Al2PAs (Cm) / DFT (PBEsol) / lattice constant a 6.822 Å / lattice constant b 3.939 Å / lattice constant c 6.824 Å / density 3.071 g/cm³ / mean distance to the nearest neighbour 2.392 Å / mean distance from Al to its 4 nearest neighbours 2.413 Å
MnP-type PdGe (Pnma), Si substituting for Ge, 12.5% Si / r2SCAN meta-GGA / lattice constant a 5.747 Å / lattice constant b 3.547 Å / lattice constant c 6.269 Å / mean distance from the doped site to its 8 nearest neighbours 2.614 Å / change in volume per atom -1.019 %
SnGeO2 (P4/nmm) / rVV10 / lattice constant a 3.778 Å / lattice constant c 9.430 Å
hexagonal GeSb4Te7 (P-3m1), Br_Te defect (site 3 of 4), sublattice concentration 1/21 / rev-vdW-DF2 / lattice constant a 4.340 Å / lattice constant c 23.20 Å / mean distance from the doped site to its 6 nearest neighbours 3.186 Å / change in volume per atom 0.192 %
AlNbO4 (Pnc2) / DFT (PBEsol) / lattice constant a 4.822 Å / lattice constant b 4.601 Å / lattice constant c 5.445 Å / density 5.056 g/cm³ / mean distance to the nearest neighbour 1.885 Å / shortest distance between two atoms 1.844 Å
sodium scandium silver arsenide (NaScAg2As2) (P-62m), Ca_Sc defect, sublattice concentration 1/6 / DFT (PBE) / lattice constant a 7.058 Å / lattice constant c 8.478 Å / mean distance from the doped site to its 15 nearest neighbours 3.280 Å / change in volume per atom 0.816 %
cobalt palladium silicide (CoPdSi) (P-62m), As_Si defect (next to 6 Co and 3 Pd), sublattice concentration 1/9 / DFT (PBEsol) / lattice constant a 5.982 Å / lattice constant c 3.578 Å / mean distance from the doped site to its 9 nearest neighbours 2.390 Å / change in volume per atom 0.752 %
TlAlPAs (P3m1) / DFT (PBEsol) / lattice constant a 4.121 Å / lattice constant c 6.764 Å / density 5.628 g/cm³ / mean distance to the nearest neighbour 2.449 Å / mean distance from As to its 4 nearest neighbours 2.543 Å
copper indium gallium oxide (Cu2InGaO4) (P-3m1) / DFT (PBE) / lattice constant a 3.189 Å / lattice constant c 11.68 Å / density 6.064 g/cm³ / mean distance to the nearest neighbour 1.927 Å / mean distance from Ga to its 6 nearest neighbours 2.078 Å
chalcopyrite CuAlTe2 / DFT (PBEsol) / lattice constant a 6.001 Å / lattice constant c 11.95 Å / density 5.334 g/cm³ / mean distance to the nearest neighbour 2.574 Å / shortest distance between two atoms 2.553 Å [expt.: a = 5.976, c = 11.8 Å (chalcopyrite, 298 K), density 5.5 g/cm³ (chalcopyrite)]
indium sulfide (InS) (R3m) / PBE+D3(BJ) / lattice constant a 3.877 Å / lattice constant c 24.04 Å / density 4.676 g/cm³ / mean distance to the nearest neighbour 2.531 Å / mean spacing of the layers 8.014 Å [expt.: InS (Pnnm): density 5.18 g/cm³]
tantalum tungsten sulfide (TaWS4) (Pmma) / PBE+D3(BJ) / lattice constant a 11.99 Å / lattice constant b 3.232 Å / lattice constant c 5.611 Å / density 7.531 g/cm³ / mean distance to the nearest neighbour 2.423 Å / mean spacing of the layers 5.996 Å
magnesium cadmium zinc oxide (Mg6CdZnO8) (P4/mmm), As_O defect (next to 6 Mg), sublattice concentration 1/16 / DFT (PBEsol) / lattice constant a 4.203 Å / lattice constant c 10.53 Å / mean distance from the doped site to its 6 nearest neighbours 2.748 Å / change in volume per atom 15.83 %
Ge2SiN4 (P2_1/m) / DFT-LDA / lattice constant a 7.853 Å / lattice constant b 3.013 Å / lattice constant c 7.884 Å / density 4.693 g/cm³ / mean distance to the nearest neighbour 1.772 Å / β of the conventional cell 119.5 °
Mg2Mn2N (P4/mmm) / DFT (PBE) (remark: not the ground state) / lattice constant a 4.343 Å / lattice constant c 3.665 Å
macedonite (PbTiO3) / DFT (PBEsol) / lattice constant a 3.862 Å [expt.: a = 3.902, c = 4.147 Å (tetragonal)]
titanium molybdenum carbide (TiMoC) (P3m1), N_C defect, sublattice concentration 1/9 / DFT (PBE) / lattice constant a 3.015 Å / lattice constant c 4.808 Å / mean distance from the doped site to its 6 nearest neighbours 2.112 Å / change in volume per atom -0.305 %
Ta3Ge5Si (C2) / DFT (PBE) / lattice constant a 4.975 Å / lattice constant b 8.615 Å / lattice constant c 6.765 Å
Ge4Si (P-1) / DFT (PBE) / lattice constant a 4.033 Å / lattice constant b 4.033 Å / lattice constant c 16.60 Å
phi-AgIn2 (I4/mcm) / r2SCAN meta-GGA / lattice constant a 6.857 Å / lattice constant c 5.740 Å [expt.: a = 6.87, c = 5.6 Å (γ, CuAl2 type (C16))]
gallium nitride (GaN), film with its surfaces parallel to the (110) planes, ~8 Å thick / DFT-LDA / lattice constant a 3.154 Å / lattice constant b 4.461 Å / mean distance to the nearest neighbour 1.884 Å / height between the outermost atoms 6.354 Å
zinc vanadium oxide (ZnV2O6) (C2) / DFT (PBE) / lattice constant a 10.23 Å / lattice constant b 3.656 Å / lattice constant c 6.886 Å
Pb2TeS (R-3m), C substituting for S, under -1.5% of biaxial strain in the (0001) plane ({111} on the underlying cubic axes), 1 in 7 / DFT (PBE) / lattice constant a 4.371 Å / lattice constant c 21.61 Å / mean distance from the doped site to its 6 nearest neighbours 2.691 Å / change in volume per atom -2.476 %
strontium hafnium zirconium oxide (Sr2HfZrO6) (I4/m), N_O defect (6-fold site), sublattice concentration 1/24 / DFT (PBEsol) / lattice constant a 5.725 Å / lattice constant c 8.340 Å / mean distance from the doped site to its 2 nearest neighbours 2.118 Å / change in volume per atom 0.488 %
scandium lead niobium oxide (ScPb2NbO6) (Pmm2) / DFT (PBE) / lattice constant a 4.006 Å / lattice constant b 8.083 Å / density 7.413 g/cm³ / mean distance to the nearest neighbour 2.038 Å / mean distance from Sc to its 5 nearest neighbours 2.080 Å
iron nickel boride (FeNiB) (Fmmm) / DFT (PBEsol) / lattice constant a 4.138 Å / lattice constant b 6.958 Å / lattice constant c 7.138 Å / density 8.101 g/cm³ / mean distance to the nearest neighbour 2.107 Å / shortest distance between two atoms 2.069 Å
GeSi5 (P3m1), P_Ge defect (site 2 of 2), sublattice concentration 1/6 / DFT (PBE) / lattice constant a 3.873 Å / lattice constant c 19.14 Å / mean distance from the doped site to its 4 nearest neighbours 2.342 Å / change in volume per atom -0.729 %
intermetallic MgZn (Pmmn) / DFT (PBE) / lattice constant a 3.083 Å / lattice constant b 4.845 Å / lattice constant c 4.950 Å / density 4.028 g/cm³ / mean distance to the nearest neighbour 2.850 Å / shortest distance between two atoms 2.850 Å
K4CuAlF8 (C2/m) / DFT (PBEsol) / lattice constant a 14.01 Å / lattice constant b 3.803 Å / lattice constant c 8.551 Å / β of the conventional cell 108.2 °
InGaP2 (Pm) / DFT (PBEsol) / lattice constant a 6.934 Å / lattice constant b 3.997 Å / lattice constant c 9.817 Å
α-MoTe2, Sb_Te defect, 25% Sb-doped / r²SCAN+rVV10 / lattice constant a 3.501 Å / lattice constant c 14.01 Å / mean distance from the doped site to its 3 nearest neighbours 2.780 Å / change in volume per atom -3.875 %
TaRuCo2 (P4/mmm), Ni substituting for Ru, 1 in 8 / DFT (PBEsol) / lattice constant a 3.689 Å / lattice constant c 3.651 Å / mean distance from the doped site to its 12 nearest neighbours 2.578 Å / change in volume per atom -0.796 %